Simulation summary

hybrid DFT (HSE06) predicts that La3 N2 Sn1 in I4/mmm has a calculated E_g of 0.00 eV. LAK gives HfFePb2O6 in Fm-3m a calculated E_g of 0.00 eV. hybrid DFT (HSE06) gives C1 Se2 in Pa-3 a calculated E_g of 0.00 eV. r²SCAN-L gives Ag2AlBSe4 in I-4 a calculated E_g of 1.58 eV. r²SCAN+rVV10 gives Hf7Co6 in R-3m a calculated E_g of 0.00 eV. DFT-PBEsol gives orthorhombic TiPd martensite (uniaxially strained by +0.5% along [001]) a calculated E_g of 0.00 eV. Experimentally, MgO (Fm-3m) has a band gap of 7.8 eV (direct). AM05 predicts that MgO in Fm-3m has a calculated E_g of 4.84 eV. DFT (LDA) gives MgZn6S6Se in R3m a calculated E_g of 1.60 eV. DFT-PBEsol predicts that Ba1 Mn1 Sb1 in P4/nmm (remark: not the ground state) has a calculated E_g of 0.00 eV. hybrid DFT (HSE06) predicts that Pb1 Rh1 Sc1 in Pnma has a calculated E_g of 0.00 eV. hybrid DFT (HSE06) predicts that Na3Ba3Sb2Bi in P-62m has a calculated E_g of 1.25 eV. r²SCAN+rVV10 gives C2H7N3O2 in P-1 (at 2 gigapascals) a calculated E_g of 3.87 eV. DFT (LDA) gives C1 N1 Nb2 in P-3m1 (+1.5% (10-10) biaxial strain) a calculated E_g of 0.00 eV. In experiments on unstrained Cu2ZnGeS4 (orthorhombic, Pmn21), the band gap is 2.0 eV. DFT (r2SCAN) predicts that wurtzite-stannite Cu2ZnGeS4 in Pmn21 (uniaxially strained by -1.6% along [010]) has a calculated E_g of 0.93 eV. OFR2 gives Ag4 Cd1 Sc5 in P4/mmm a calculated E_g of 0.00 eV. DFT-PBEsol gives Al3 As4 Ga4 N3 in Imm2 (+1% (010) biaxial strain) a calculated E_g of 0.00 eV.